Computed values

CaCu2O4 (I41/a), partner: Pd(001) by r2SCAN+rVV10 => work of adhesion to Pd(001) by r2SCAN+rVV10 1.84 J/m²
cubic TiN(100)/bcc Cr(110) junction, coincidence cell 3 by r2SCAN+rVV10 => work of separation 2.36 J/m², shortest distance across 2.25 Å, contact potential -1.96 eV
perovskite Ti3AlN(110)/rhombohedral BaSnF6(01-12) junction by r2SCAN+rVV10 => shortest distance across 2.04 Å, interface dipole -0.514 eV
Fm-3m Au(100) on I-42m Cu2ZnSiTe4(001) by r2SCAN+rVV10 with HSE06 band edges (remark: this method failed a lab check: a barrier's change between two metals on one substrate) => electron barrier 0.523 eV, hole barrier 0.355 eV
trigonal AlPO4(0001) on SiO2(101) [I-42d] by r2SCAN+rVV10 with HSE06 band edges => conduction offset (film less substrate) 0.0145 eV
cubic FeCo(110)/orthorhombic Si2CN4(100) junction by r2SCAN+rVV10 (remark: this method failed a lab check: work of separation) => work of separation 1.72 J/m²
B3 BeTe(110) on tetragonal Ga2AsP(100) [zincblende (110)] by r2SCAN+rVV10 with HSE06 band edges => valence offset (film less substrate) -0.0641 eV, conduction offset (film less substrate) 0.560 eV
MgAl2S4/HfNCl van der Waals heterostructure by r2SCAN+rVV10 with HSE06 band edges => electron barrier from the lower sheet into the upper 1.19 eV